Calculations on hexagonal HfZrNbN$_3$ (space group P6$_3$mc, hexagonal) with PET-OMat-S (machine-learned potential) yield an E$_f$ of -1.5 eV atom⁻¹.

Calculations on tetragonal Hf$_2$AgIn (space group P4/mmm, tetragonal) with r2SCAN-L yield an E$_f$ of 0.0 eV atom⁻¹.

Calculations on RuCu3 (space group P-6m2) with r2SCAN+SOC yield an E$_f$ of 0.2 eV atom⁻¹.

Calculations on tetragonal SmBi$_2$O$_4$Br (space group P4/mmm, tetragonal) with PBEsol yield an E$_f$ of -1.9 eV atom⁻¹.